Calculated properties

crystal & system & functional & remark & energy of the proposed path's top above the separately adsorbed reactants [eV] \\
\hline
Al(CH₃)₃* + RuCl₂(CO)₃* -> Al(CH₃)₃Cl* + RuCl(CO)₃* on Al-terminated RuAl (100) & - & r2SCAN+rVV10//rev-vdW-DF2 & the same calculation in rev-vdW-DF2 missed its lab check; no saddle, as the path falls straight to the products; the top lies below the separated reactants or products & -0.03 \\
AlH(CH₃)₂F* + TaF₄* -> Al(CH₃)₂F* + TaHF₄* on Al-terminated Al₃Ta (110) & - & r2SCAN+rVV10//rev-vdW-DF2 & the same calculation in rev-vdW-DF2 missed its lab check; no saddle, as the path falls straight to the products & 0.20 \\
Al(C₂H₅)₂* + RhCl₃* -> Al(C₂H₅)₂Cl* + RhCl₂* on Al/Rh-terminated RhAl (110) & - & RPBE//rev-vdW-DF2 & no saddle, as the path falls straight to the products; the top lies below the separated reactants or products & -0.01 \\
*Ta(NH₂)I₂ + *H → *Ta(NH₂)I + *HI step over N-terminated ε-phase TaN(101̄1) & - & RPBE//rev-vdW-DF2 & a much lower path may exist; no saddle, and the path may rise further & 3.01 \\
the reaction MoCl* + H* → Mo* + HCl* on Si-terminated tetragonal MoSi2(112) & - & rev-vdW-DF2 & this method missed its lab check; no saddle was found on the path; the top lies below the separated reactants or products & 2.37 \\
the reaction NH2* + O* → NH* + OH* on Ni/Si-terminated NiSi(111) & - & optB88-vdW//rev-vdW-DF2 & the same calculation in rev-vdW-DF2 missed its lab check; no saddle was found on the path & 0.65 \\
reaction TiI* + H* → Ti* + HI* on Si-terminated TiSi(210) (axes b < c < a) & - & RPBE//rev-vdW-DF2 & probably too high; no saddle, and the path may rise further & 2.23 \\
the reaction H2O* + O* → 2 OH* on Si-terminated CoSi2(111) & - & RPBE//rev-vdW-DF2 & no saddle, as the path falls straight to the products; the top lies below the separated reactants or products & -0.18 \\
the reaction Ru(EtCp)(dmpd)* + O* → Ru(cyclo[C(CHCH3)CHCHCHCH])(dmpd)* + OH* on Ru(0001) precovered with 5.0 O per nm² & 1.59 nm² cell, dmpd: 2,4-dimethylpentadienyl & RPBE//rev-vdW-DF2 & no saddle, and the path may rise further & 1.72 \\
the reaction RhCp(CO)2* + H* → Rh(CO)2* + CpH* on Rh(111) precovered with 12.7 H per nm² & 1.57 nm² cell & RPBE//rev-vdW-DF2 & the barrier may be too high, as the path starts above the reactants' lowest state; no saddle was found on the path & 1.91 \\
surface step MoH* + H* → Mo* + H₂* on the Mo(321) surface & - & RPBE//rev-vdW-DF2 & probably too high; no saddle, and the path may rise further & 1.06 \\
reaction Hf(N(CH3)2)2* + H* → Hf(N(CH3)2)* + HN(CH3)2* on Si-terminated HfSi(210) (axes b < c < a) & - & RPBE//rev-vdW-DF2 & a lower minimum lies just before the saddle; no saddle was found on the path & 1.08 \\
reaction Cu(Me-amd)* + O* → Cu* + CH3NC(CH3)(O)NCH3* on Cu(111) & Me-amd: N,N'-dimethylacetamidinate & optB88-vdW//rev-vdW-DF2 & the same calculation in rev-vdW-DF2 missed its lab check; no saddle was found on the path & 1.49 \\
Ti(NH₂)I + H → Ti(NH₂) + HI reaction with all species adsorbed on N/Ti-terminated TiN(100) & - & RPBE//rev-vdW-DF2 & no saddle, and the path may rise further; the top lies below the separated reactants or products & 2.42 \\
surface reaction AlF(ads) + H(ads) → Al(ads) + HF(ads) on Ir(111) & - & optB88-vdW//rev-vdW-DF2 & the same calculation in rev-vdW-DF2 missed its lab check; a lower minimum lies just before the saddle; no saddle was found on the path; the top lies below the separated reactants or products & 2.40 \\
the reaction H2O* + Cl* → HCl* + OH* on Al/Ir-terminated IrAl(110) & - & r2SCAN+rVV10//rev-vdW-DF2 & the same calculation in rev-vdW-DF2 missed its lab check; no saddle, and the path may rise further & 0.88 \\
formation of PtF₅* and SiH₃F* from PtF₆* and SiH₃* on the Si-terminated (011) facet of PtSi (unit cell with b < a < c) & - & optB88-vdW//rev-vdW-DF2 & the same calculation in rev-vdW-DF2 missed its lab check; no saddle, as the path falls straight to the products; further bonds break past the saddle & 0.47 \\
surface step AlH(CH₃)₂* + CuCl* → AlH(CH₃)₂Cl* + Cu* on the aluminum-terminated (001) face of θ-CuAl₂ & - & rev-vdW-DF2 & this method missed its lab check; no saddle, as the path falls straight to the products & 0.33 \\
reaction of adsorbed AlCl with adsorbed H to give adsorbed Al and adsorbed HCl on the Al/Co-terminated (110) surface of CoAl & - & optB88-vdW//rev-vdW-DF2 & the same calculation in rev-vdW-DF2 missed its lab check; no saddle was found on the path; the top lies below the separated reactants or products & 2.45 \\
the reaction Al(CH3)3* + WF6* → Al(CH3)3F* + WF5* on W(110) & - & optB88-vdW//rev-vdW-DF2 & the same calculation in rev-vdW-DF2 missed its lab check; an adsorbed state has a lower form, perhaps behind a barrier; no saddle, as the path falls straight to the products; further bonds break past the saddle; the top lies below the separated reactants or products & -0.66 \\
reaction Co(EtCp)2* + O* → Co(cyclo[C(CHCH3)CHCHCHCH])(EtCp)* + OH* on Co(0001) & - & r2SCAN+rVV10//rev-vdW-DF2 & the same calculation in rev-vdW-DF2 missed its lab check; no saddle, and the path may rise further & 0.78 \\
conversion of NH₃* + F* into NH₂* + HF* on the Si-terminated IrSi(011) slab (bulk cell with b < a < c) & - & rev-vdW-DF2 & this method missed its lab check; no saddle was found on the path; the top lies below the separated reactants or products & 1.50 \\
surface reaction H₂O_ads + I_ads → HI_ads + OH_ads on Si-terminated NiSi₂(111) & - & RPBE//rev-vdW-DF2 & a lower minimum lies just before the saddle; no saddle was found on the path; the top lies below the separated reactants or products & 0.17 \\
reaction HCl* + O* → OH* + Cl* on Mo/N-terminated β-Mo2N(001) & - & rev-vdW-DF2 & this method missed its lab check; no saddle, as the path falls straight to the products; the top lies below the separated reactants or products & -0.50 \\
the reaction Ni(tmeda)Cl2* + Al(N(CH3)2)2* → Ni(tmeda)Cl* + Al(N(CH3)2)2Cl* on Al/Ni-terminated NiAl(110) & tmeda: tetramethylethylenediamine & optB88-vdW//rev-vdW-DF2 & the same calculation in rev-vdW-DF2 missed its lab check; no saddle was found on the path & 0.21 \\
ScCl₃ + H → ScCl₂ + HCl reaction with all species adsorbed on Al/Sc-terminated Al₃Sc(111) & - & RPBE//rev-vdW-DF2 & no saddle, and the path may rise further; the top lies below the separated reactants or products & 2.27 \\
the reaction AlH(CH3)2Cl* + TiCl3* → Al(CH3)2Cl* + TiHCl3* on Al-terminated γ-TiAl(110) & - & optB88-vdW//rev-vdW-DF2 & the same calculation in rev-vdW-DF2 missed its lab check; a bond is so stretched that an adsorbate may be little more than its pieces; the barrier may be far too high, as the path may not begin at the reactant's lowest pose; the path may not begin at the reactant's pose; no saddle, as the path falls straight to the products & 0.42 \\
WCl₆* + SiH₃* → WCl₅* + SiH₃Cl* on tetragonal WSi₂(112) (Si termination) & - & RPBE//rev-vdW-DF2 & no saddle, as the path falls straight to the products & 0.29 \\
conversion of RhF₆* + SiCl₃* to RhF₅* + SiCl₃F* on the Si-terminated (011) slab of RhSi in the MnP structure (unit cell with b < a < c) & - & rev-vdW-DF2 & this method missed its lab check; no saddle, as the path falls straight to the products; further bonds break past the saddle & 0.82 \\